Simulation summary

When ScBr3 adsorbed on Al/Sc-terminated Al3Sc(111) precovered with 10.3 H per nm² (1.16 nm² cell) is calculated with r²SCAN+rVV10//rev-vdW-DF2 (remark: the same calculation in rev-vdW-DF2 missed its lab check on clean surfaces), the adsorption energy ΔE_ads (exothermic negative) is -2.67 eV and the coverage-induced change in adsorption energy from the clean surface (positive if weaker) is 0.69 eV.